tetragonal PtCdPb (#111)
functional: PBE
formation energy from the elements: -0.2 eV atom⁻¹